First-principles data

| Crystal | Case | Method | Remark | Etch product desorption energy [eV] |
|---|---|---|---|---|
| α-AlF₃(01-12) carrying one AlF₃ adspecies | reaction Al(C2H5)2* + F* → AlF(C2H5)2(g) at the added Al atom (originally bonded to 5 F), in-plane supercell area: 1.92 nm2 | RPBE//r2SCAN+rVV10 | not checked against measurements; a state may be metastable | 1.24 |
| fluorinated α-Al₂O₃ (0001) surface with an F coverage of 10.2 nm⁻² | reaction Al(CH3)2* + F* → Al vacancy + AlF(CH3)2(g) at a top Al atom (originally bonded to 3 F and 3 O), after surface restructuring, in a cell of 1.37 nm² | rev-vdW-DF2//r2SCAN+rVV10 | not checked against measurements; a state may be metastable; the starting site has a lower form; the surface has many rebuilt forms, and lower ones may exist | 2.81 |
| chlorinated monoclinic HfO2(-111), with 9.2 Cl per nm² | reaction Hf(hfac)2* + 2 Cl* → Hf vacancy + HfCl2(hfac)2(g) at a top Hf atom (originally bonded to 4 O and 3 Cl), 1.31 nm² cell | RPBE//r2SCAN+rVV10 | not checked against measurements; includes the strain of a crowded layer; may include a rearrangement of the surface | -1.81 |
| β-ZrF₄ (100) surface | reaction Zr(hfac)4* → Zr vacancy + Zr(hfac)4(g) at a top Zr atom (originally bonded to 6 F), in-plane supercell area: 1.54 nm2 | ωB97M-V//r2SCAN+rVV10 | not checked against measurements; a state may be metastable; crowded by its periodic images | 1.95 |
| clean w-ZnO(10-10) | reaction ZnCl2(PEt3)* + 2 H* (on O) → Zn vacancy holding 2 H + ZnCl2(PEt3)(g) at a top Zn atom (originally bonded to 3 O), in-plane supercell area: 1.34 nm2 | HSE06-D3(BJ)//r2SCAN+rVV10 | not checked against measurements; a state may be metastable | 3.62 |